Computed values

Task: estimate the PBEsol result for a BaAgSn(100) slab (P4/nmm, tetragonal) (12.2 Å thick film).
Answer: calculated electronic band gap 0.00 eV

Q: What does SG4 give for a RbKAg₂Te₂(112̄0) slab (P3̄m1, trigonal) (11.8 Å thick film)?
A: The calculated electronic band gap is 1.25 eV.